Calculated properties

r²SCAN+rVV10 with HSE06 band edges gives a vacancy on the Tl sublattice in TlCuThSe3 [Cmcm, No. 63] (at the chemical potential limit most favorable to the defect) a formation energy with Fermi level in mid gap of 0.19 eV.
r²SCAN with HSE06 band edges gives a native Ga interstitial in chalcopyrite AgGaSe2 (at the chemical potential limit most favorable to the defect) (remark: further charges may be stable) a formation energy with Fermi level in mid gap of 2.22 eV.
r²SCAN with HSE06 band edges predicts that a native Mg interstitial in Mg2GeO4 [Fd-3m, No. 227] (at the chemical potential limit most favorable to the defect) (remark: further charges may be stable) has a formation energy with Fermi level in mid gap of 3.83 eV.
r²SCAN with HSE06 band edges predicts that La vacancy in ZrCuSiAs-type LaZnAsO [P4/nmm] (in the growth that favours it most) has a formation energy with Fermi level in mid gap of 2.18 eV.
r²SCAN with HSE06 band edges gives an O-for-F substitution in LiAsF6 [R-3, No. 148] (at the chemical potential limit most favorable to the defect) a formation energy with Fermi level in mid gap of 1.90 eV.
r²SCAN+rVV10 with HSE06 band edges gives interstitial H in CdZnSe2 [P-4m2] (in the growth that favours it most) a formation energy with Fermi level in mid gap of 1.70 eV.
r²SCAN+rVV10 with HSE06 band edges predicts that S on Cl's site in CdCON2H4Cl2 [P-1] (site 2i at 0.19 0.69 0.99, in equilibrium with the phases into which the crystal would decompose) has a formation energy with Fermi level in mid gap of 0.83 eV.
r²SCAN+rVV10 with HSE06 band edges gives F on Se's site in Ge3TeSe2 [P3m1] (site 1c at 2/3 1/3 0.12, in the growth that favours it most) (remark: further charges may be stable) a formation energy with Fermi level in mid gap of 1.32 eV.
r²SCAN+rVV10 with HSE06 band edges gives an In-for-Cd substitution in ordered CdSe0.75S0.25 [Pmn21, No. 31] (Wyckoff site 2a, (x, y, z) = (0, 0.83, 0.48), atomic chemical potentials minimizing the defect formation energy) a formation energy with Fermi level in mid gap of -0.48 eV.
r²SCAN+rVV10 with HSE06 band edges gives interstitial Te in Bi6TeO12 [R-3] (in the growth that favours it most) (remark: further charges may be stable) a formation energy with Fermi level in mid gap of 4.29 eV.
r²SCAN with HSE06 band edges gives a vacancy on the Cu sublattice in CuMg2InS4 [I-42m, No. 121] (at the chemical potential limit most favorable to the defect) (remark: further charges may be stable) a formation energy with Fermi level in mid gap of 0.46 eV.
r²SCAN with HSE06 band edges predicts that F on O's site in Ca4Al6O13 [I-43m] (site 2a at 0 0 0, in the growth that favours it most) (remark: further charges may be stable) has a formation energy with Fermi level in mid gap of -1.07 eV.